First-principles data

When Cu3IrH (Imma) is calculated with r2SCAN, the shear elastic modulus is 70 GPa and the E is 189 GPa.
When W3ReC4 (P-6m2) is calculated with r2SCAN, the shear elastic modulus is 309 GPa and the E is 742 GPa.
We ran r2SCAN+rVV10 on CsSn7Se8S6 (R-3) and found that its shear elastic modulus is 9 GPa and its E is 23 GPa.
When Ru13Ti8Ge7 (R3m) is calculated with r2SCAN, the shear elastic modulus is 115 GPa and the E is 297 GPa.
When V2Hf3Si3 (P6_3/mcm) is calculated with r2SCAN, the shear elastic modulus is 104 GPa and the E is 255 GPa.
We ran r2SCAN+rVV10 on Be2BaAs2 (I4/mcm) and found that its shear elastic modulus is 31 GPa and its E is 76 GPa.
When Rh2Ge3Te3 (R-3) is calculated with r2SCAN, the shear elastic modulus is 62 GPa and the E is 153 GPa.
We ran r2SCAN+rVV10 on NbFeMnNiO6 (R3) and found that its shear elastic modulus is 70 GPa and its E is 187 GPa.